Calculated properties

Formula & System & Functional & Remark & Result \\
\hline
bare Ru(0001) & reaction Ru(dmbd)(CO)3 → C9H9O3Ru* + H* (by C-H scission; Ru(dmbd)(CO)3 = tricarbonyl(2,3-dimethylbutadiene)ruthenium) at a full inhibitor layer of pyridine (bound by pyridine → pyridine*; 2.5 per nm²), 1.57 nm² cell, gas at 10 Pa & transition-state theory on optB88-vdW//r²SCAN+rVV10 & not checked against measurements; assumes that the H is carried off; with estimated vibrations & log10(r_net / s⁻¹) per site at 150 °C, competing reactions neglected -19.6; log10(r_net / s⁻¹) per site at 250 °C, competing reactions neglected -16.4; log10(r_net / s⁻¹) per site at 350 °C, competing reactions neglected -14.2 \\
clean (110) facet of Mo & reaction [C6H5N]H* + MoOF4 → [C6H5N]MoOF3* + HF at a full inhibitor layer of aniline (bound by aniline → C6H6N* + ½ H2; 2.6 per nm²), at a gas pressure of 10 Pa, in a 1.54 nm² simulation cell & transition-state theory on r²SCAN+rVV10 & not checked against measurements; each molecule is taken to wait as the bound ion; the adsorbed precursor is ionized, so this holds only at about one per cell; with estimated vibrations & log10(r_net / s⁻¹) per site at 250 °C, competing reactions neglected -5.9; log10(r_net / s⁻¹) per site at 400 °C, competing reactions neglected -2.0; log10(r_net / s⁻¹) per site at 550 °C, competing reactions neglected -0.9 \\
bare W(110) & reaction Mo(cht)(CO)3 → Mo(cht)(CO)3* (between the inhibitors; Mo(cht)(CO)3 = tricarbonyl(cycloheptatriene)molybdenum) at a full inhibitor layer of bis(dimethylamino)dimethylsilane (bound by SiMe2(NMe2)2 → SiC4H12N* + C2H6N*; 1.3 per nm²), 1.48 nm² cell, gas at 10 Pa & transition-state theory on optB88-vdW//r²SCAN+rVV10 & not checked against measurements; from a constrained structure, not a true saddle; the inhibitors move aside, over an unknown barrier; the top may be a constrained point on the way into the layer; with estimated vibrations & log10(r_net / s⁻¹) per site at 150 °C, competing reactions neglected -19.6; log10(r_net / s⁻¹) per site at 250 °C, competing reactions neglected -16.8; log10(r_net / s⁻¹) per site at 350 °C, competing reactions neglected -14.8 \\
clean (111) facet of Cu & reaction RuO4 → RuO3* + O* at a full inhibitor layer of 2,2,6,6-tetramethyl-3,5-heptanedione (enol) (bound by Hthd → C11H19O2* + ½ H2; 1.3 per nm²), less one molecule per cell,, at a gas pressure of 10 Pa, in a 1.48 nm² simulation cell & transition-state theory on r²SCAN+rVV10 & not checked against measurements; the inhibitors move aside, over an unknown barrier; the product can fall back, so it assumes a further step that takes 1 s; with estimated vibrations & log10(r_net / s⁻¹) per site at 150 °C, competing reactions neglected -6.1; log10(r_net / s⁻¹) per site at 250 °C, competing reactions neglected -4.8; log10(r_net / s⁻¹) per site at 350 °C, competing reactions neglected -3.9 \\
amorphous Al2O3 with 7.2 OH per nm² & reaction Mo(CO)6 → Mo(CO)5* + CO at a full inhibitor layer of isopropanol (bound by iPrOH + OH* → C3H7O* + H2O; 3.6 per nm²), 1.11 nm² cell, gas at 10 Pa & transition-state theory on r²SCAN+rVV10 & not checked against measurements; a surface atom is drawn up, over an unknown barrier; from a constrained structure, not a true saddle; one patch of a glass that a learned potential made; the final products' energy is unknown; the slab has a lower form; with estimated vibrations & log10(r_net / s⁻¹) per site at 150 °C, competing reactions neglected -48.1; log10(r_net / s⁻¹) per site at 250 °C, competing reactions neglected -39.0; log10(r_net / s⁻¹) per site at 350 °C, competing reactions neglected -32.7 \\
β-Si3N4(0001) with 6.0 OH and 6.0 NH per nm² & reaction RuCpEt(CO)2 → Ru(C5H5)Et(CO)* + CO (RuCpEt(CO)2 = dicarbonyl(cyclopentadienyl)(ethyl)ruthenium), 1.50 nm² cell, gas at 10 Pa & transition-state theory on r²SCAN+rVV10 & this method missed its lab check on sticking probabilities; the slab has a lower form; with estimated vibrations & log10(r_net / s⁻¹) per site at 150 °C, competing reactions neglected -18.5; log10(r_net / s⁻¹) per site at 250 °C, competing reactions neglected -15.2; log10(r_net / s⁻¹) per site at 350 °C, competing reactions neglected -13.0; log10(r_net / s⁻¹) per site at 450 °C, competing reactions neglected -11.3 \\
a-SiO₂ (4.1 OH/nm²) & reaction Ru(acac)2(CO)2 → Ru(acac)2(CO)* + CO (Ru(acac)2(CO)2 = bis(acetylacetonato)dicarbonylruthenium) at a full inhibitor layer of (dimethylamino)trimethylsilane (bound by SiMe3(NMe2) + H* → SiC3H9* + C2H7N; 2.8 per nm²), less one molecule per cell,, at a gas pressure of 10 Pa, in a 1.45 nm² simulation cell & transition-state theory on HSE06-D3(BJ)//r²SCAN+rVV10 & not checked against measurements; an unconfirmed saddle; crowded by its periodic images; one patch of a glass that a learned potential made; the slab has a lower form; with estimated vibrations & log10(r_net / s⁻¹) per site at 150 °C, competing reactions neglected -18.3; log10(r_net / s⁻¹) per site at 250 °C, competing reactions neglected -15.5; log10(r_net / s⁻¹) per site at 350 °C, competing reactions neglected -13.6 \\
hydroxylated monoclinic ZrO2(-111), with 4.5 bridging OH per nm² & reaction O-H* + Ru(EtCp)2 → O-Ru(EtCp)* + EtCpH (Ru(EtCp)2 = bis(ethylcyclopentadienyl)ruthenium) at a full inhibitor layer of bis(dimethylamino)dimethylsilane (bound by SiMe2(NMe2)2 + H* → SiC4H12N* + C2H7N; 2.3 per nm²), 1.33 nm² cell, gas at 10 Pa & transition-state theory on optB88-vdW//r²SCAN+rVV10 & not checked against measurements; from a constrained structure, not a true saddle; the final products' energy is unknown; the reference layer relaxed to a lower form; with estimated vibrations & log10(r_net / s⁻¹) per site at 150 °C, competing reactions neglected -74.0; log10(r_net / s⁻¹) per site at 250 °C, competing reactions neglected -60.2; log10(r_net / s⁻¹) per site at 350 °C, competing reactions neglected -50.8 \\